Simulation summary

Calculations on monoclinic Pd3Cd4 in C2/m with r²SCAN yield a DOS at the Fermi level of 0.336 states/eV per atom.
With optB88-vdW, we obtain for orthorhombic AuAgMg2 in Pmm2 (in the unit cell of AuAgCd2) a DOS at the Fermi level of 0.282 states/eV per atom and an average Fermi velocity of 12.64 10⁵ m/s.
Calculations on orthorhombic BaPb in Cmcm with PBEsol yield a DOS at the Fermi level of 0.404 states/eV per atom and an average Fermi velocity of 3.864 10⁵ m/s.
Calculations on cubic CaGa5 in F-43m (under 2 GPa pressure) with r2SCAN+D3(BJ) yield a DOS at the Fermi level of 0.565 states/eV per atom.
Calculations on nickel with optB86b-vdW yield a DOS at the Fermi level of 1.717 states/eV per atom, an average Fermi velocity of 2.794 10⁵ m/s, a degree of spin polarisation around EF of -81.01 %, a Hill shear modulus of 97.41 GPa, a Hill-averaged Young's modulus of 253.4 GPa and an elastic stiffness constant C11 of 292.1 GPa. Experimentally, it has a shear modulus of 80 GPa, a Young's modulus of 207 GPa (fcc, average) and a C11 of 250 GPa (rounded values).
With RPBE, we obtain for cubic PtAsCu6 in Fm-3m (in the unit cell of PdPtCu6) a DOS at the Fermi level of 0.389 states/eV per atom.
With r²SCAN, we obtain for monoclinic CoPdSi2 in P21 a DOS at the Fermi level of 0.420 states/eV per atom.
Calculations on tetragonal CdAuSb in P4/nmm (under 1 GPa pressure) with vdW-DF-cx yield a DOS at the Fermi level of 0.268 states/eV per atom.
With PBEsol, we obtain for palladium a DOS at the Fermi level of 2.438 states/eV per atom, an average Fermi velocity of 2.641 10⁵ m/s, a Hill shear modulus of 58.88 GPa, a Hill-averaged Young's modulus of 161.7 GPa, an elastic stiffness constant C11 of 253.4 GPa and an elastic stiffness constant C12 of 192.7 GPa. Experimentally, it has a shear modulus of 50 GPa (fcc, 293 K), a Young's modulus of 115 GPa (fcc, 293 K, static), a C11 of 227.1 GPa (cubic, single crystal) and a C12 of 177.1 GPa (single crystal, 293 K, ultrasonic).
With PBE, we obtain for rhombohedral Tl2CS in R-3m a DOS at the Fermi level of 0.542 states/eV per atom and an average Fermi velocity of 6.125 10⁵ m/s.
With vdW-DF-C09, we obtain for monoclinic Mo4HgPb in C2/m (under 3 GPa pressure) a DOS at the Fermi level of 0.680 states/eV per atom.
With AM05, we obtain for hexagonal HfZrCN in P-6m2 (-1% equibiaxial strain in (0001)) a DOS at the Fermi level of 0.242 states/eV per atom, an E(ε) − E(0) of 4.550 meV per atom and a mean in-plane normal stress in the tension-positive convention of -6.087 GPa.